Simulation summary

monoclinic Ta5HfC5 (space group C2/m), B(i)^{0} defect, 33-atom cell / DFT (PBEsol) / DOS within ~0.4 eV of EF: 0.295 states/eV per atom